DFT results

r2SCAN on r2SCAN+rVV10 geometries run on bare α-Al2O3(0001), surface Al atom (bonded to 3 O, and to N of the adsorbate; 0.3 Å above the adsorbate-free surface's top heavy atom) beside the adsorbed product of the step SiMe2(NMe2)2 → SiMe2(NMe2)* + NMe2*, coverage 0.73 per nm² (remark: the product may have lower forms) finished: initial-state Bader charge of Al (no core hole) = 2.46 e, Bader atomic charge q(Al) in the core-hole final state, hole charge counted = 2.92 e
r²SCAN run on wurtzite aluminum nitride [P63mc], Ge-O pair (GeAl–ON), net charge 0 e finished: Bader charge of one Al atom 2.9 Å from the defect center = 2.41 e, Bader charge of one N atom 3.4 Å from the defect center = -2.41 e, Bader charge of one N atom 3.5 Å from the defect center = -2.41 e, Bader charge of one N atom 3.6 Å from the defect center = -2.40 e, Bader charge of one N atom 3.7 Å from the defect center = -2.40 e, average Bader charge of 3 Al atoms 4.1 Å from the defect center = 2.41 e
r2SCAN on r2SCAN+rVV10 geometries run on bare RuAl (110) substrate, surface Al atom (bonded to 6 Ru and 4 Al, and to F and C of the adsorbate; level with the adsorbate-free surface's top heavy atom) beside reacted hexafluorobutadiene (split into 3 × F (on Al and Ru) and C4F3 (on Al and Ru)), surface coverage 1.00 nm⁻² (remark: other products may be lower) finished: initial-state Bader charge of Al (no core hole) = 2.16 e, Bader atomic charge q(Al) in the core-hole final state, hole charge counted = 1.21 e
r2SCAN on r2SCAN+rVV10 geometries run on bare NiAl (110) substrate, surface Al atom (bonded to 6 Ni and 2 Al, and to F and N of the adsorbate; 0.3 Å above the adsorbate-free surface's top heavy atom) beside reacted NF3 (split into N (on Al and Ni) and 3 × F (on Al)), surface coverage 1.08 nm⁻² (remark: other products may be lower) finished: initial-state Bader charge of Al (no core hole) = 2.05 e, Bader atomic charge q(Al) in the core-hole final state, hole charge counted = 1.35 e